crystal & space group & system & functional & calculated smallest direct gap [eV] \\
\hline
C4H9N7 & P21/m, #11 & under 4 GPa & rev-vdW-DF2 & 4.531 \\
WHf2O6 & C2, #5 & - & hybrid DFT (HSE06) & 2.079 \\
Pb4SnSe5 & R-3m, #166 & under 1.5 GPa & hybrid DFT (HSE06) & 0.404 \\
InGa2Al2P5 & I-4m2, #119 & -4.5% biaxial strain parallel to (001), zero out-of-plane strain & hybrid DFT (HSE06) & 2.010 \\